Calculated properties

PrSeCl (P4/nmm, tetragonal)
functional: SevenNet-0 (machine-learned potential)
B$_0$: 62 GPa

GaI2 (Cm)
functional: DFT-LDA
remark: doubtful
directional harmonic mean hole mass ⟨1/m$_h$*⟩⁻¹: 1.192 mₑ